At the DD-RSH-CAM level, $\mathrm{Li_{i}}$ in As2 Se3 (C2/m) shows a nearest-neighbour distance d$_{NN}$ of Li (neighbour: Se), charge +1 of 2.67 Å.